Simulation summary

ordered In₀.₅Ga₀.₅N (No. 156), (11-20) facet, 6.7 Å thick film by DFT (PBEsol) → specific surface energy 1.4 J m⁻²
Ca1 Ni2 Si1 (No. 194), (10-10) facet, 6.8 Å thick film by DFT (PBE) (remark: doubtful: it includes the strain energy of another functional's geometry) → specific surface energy 1.6 J m⁻²
WAs₂ (tungsten diarsenide) (No. 12), (110) facet, 6.2 Å thick film by DFT (PBE) → specific surface energy 1.0 J m⁻²
Cu2 Ge2 La1 (No. 139), (100) facet, 8.4 Å thick film by DFT (PBEsol) → specific surface energy 1.5 J m⁻²
Ca₂CuO₂Cl₂ (CCOC) (No. 139), (100) facet, 5.7 Å thick film by DFT-LDA → specific surface energy 1.1 J m⁻²
Si2CGe (R3m), (11-20) surface, 10.0 Å film by SCAN (remark: doubtful: it includes the strain energy of another functional's geometry) → specific surface energy 0.5 J m⁻²
NbSiAs (P4/nmm), (100) surface, 8.7 Å film by DFT-LDA (remark: doubtful: it includes the strain energy of another functional's geometry) → specific surface energy 2.2 J m⁻²
ScTaO₄ (scandium orthotantalate) (No. 2), (010) facet, 5.1 Å thick film by MACE-MPA-0 (machine-learned potential) → specific surface energy 1.6 J m⁻²
Mo2 N2 Ru1 Ti1 (No. 44), (100) facet, 8.3 Å thick film by PET-MAD-S 1.6 (machine-learned potential) → specific surface energy 1.9 J m⁻²
Al1 Cu1 (No. 166), (10-10) facet, 4.8 Å thick film by PET-OMat-S (machine-learned potential) → specific surface energy 1.1 J m⁻²
hexagonal close-packed elemental potassium, (0001) facet, 3.9 Å thick film by PET-OMAD-S (machine-learned potential) → specific surface energy 0.1 J m⁻² [expt.: K (bcc, Im-3m): mean surface energy = 0.149 J/m²]
Ge1 Si1 W1 (No. 63), (010) facet, 16.1 Å thick film by DFT (PBE) → specific surface energy 1.8 J m⁻²
tetragonal SrHfO3 (I4/mcm), (100) surface, 5.7 Å film by DFT (PBE) (remark: doubtful: it includes the strain energy of another functional's geometry) → specific surface energy 1.2 J m⁻²
N3 Sc2 Y1 (No. 164), (10-10) facet, 11.3 Å thick film by PET-OMat-S (machine-learned potential) → specific surface energy 2.6 J m⁻²
hexagonal close-packed zirconium, (0001) facet, 10.2 Å thick film by RPBE → specific surface energy 1.5 J m⁻² [expt.: Zr (α (hcp), P63/mmc): mean surface energy = 1.9 J/m²]
ZnGa2S4 (I-42m), (101) surface, 9.3 Å film by MACE-MPA-0 (machine-learned potential) → specific surface energy 0.5 J m⁻²
Pt2GeSi (Pmc21), (010) surface, 18.3 Å film by PET-MAD-S 1.6 (machine-learned potential) → specific surface energy 1.8 J m⁻²
As2 Be1 Sn1 (No. 160), (11-20) facet, 8.0 Å thick film by DFT-LDA (remark: doubtful: it includes the strain energy of another functional's geometry) → specific surface energy 0.8 J m⁻²
PrScAgZn (P4mm), (110) surface, 4.7 Å film by DFT (PBEsol) → specific surface energy 1.1 J m⁻²
PdAsSe (P213), (110) surface, 8.6 Å film by WC (remark: doubtful: it includes the strain energy of another functional's geometry) → specific surface energy 0.9 J m⁻²
Al1 As2 In3 P2 (No. 8), (010) facet, 6.2 Å thick film by PET-OMAD-S (machine-learned potential) → specific surface energy 0.7 J m⁻²
I1 Ni2 P1 (No. 31), (100) facet, 7.0 Å thick film by r2SCAN+rVV10 (remark: doubtful: it includes the strain energy of another functional's geometry) → specific surface energy 0.3 J m⁻²
brookite (titanium(IV) oxide), (010) facet, 4.6 Å thick film by DFT (PBE) → specific surface energy 0.6 J m⁻² [expt.: TiO2 (brookite, Pbca): mean surface energy = 1 J/m² (calorimetry)]
wurtzite cadmium(II) telluride (No. 186), (11-20) facet, 6.9 Å thick film by PBEsol+D3 → specific surface energy 0.4 J m⁻²
fcc Yb (Fm-3m), (001) surface, 16.1 Å film by LAK (remark: doubtful: it includes the strain energy of another functional's geometry) → specific surface energy 0.5 J m⁻²
Cu1 Ni1 Ti1 (No. 107), (110) facet, 4.3 Å thick film by DFT (PBE) (remark: doubtful: it includes the strain energy of another functional's geometry) → specific surface energy 1.9 J m⁻²
C1 Mo1 N2 Nb2 (No. 187), (11-20) facet, 7.4 Å thick film by rev-vdW-DF2 (remark: doubtful: it includes the strain energy of another functional's geometry) → specific surface energy 3.0 J m⁻²
Ta₂O₅ (ditantalum pentoxide) (No. 59), (010) facet, 13.0 Å thick film by r2SCAN meta-GGA (remark: doubtful: it includes the strain energy of another functional's geometry) → specific surface energy 0.8 J m⁻²
Al1 N2 W1 (No. 156), (11-20) facet, 4.5 Å thick film by rSCAN (remark: doubtful: it includes the strain energy of another functional's geometry) → specific surface energy 1.7 J m⁻²
CrB-type YGe (Cmcm), (110) surface, 12.0 Å film by r2SCAN meta-GGA (remark: doubtful: it includes the strain energy of another functional's geometry) → specific surface energy 1.6 J m⁻²
In4AlP2As3 (I-4m2), (100) surface, 8.4 Å film by PET-MAD-S 1.6 (machine-learned potential) → specific surface energy 0.7 J m⁻²
orthorhombic chromium monoboride, (001) facet, 7.2 Å thick film by DFT-LDA (remark: doubtful: it includes the strain energy of another functional's geometry) → specific surface energy 4.6 J m⁻²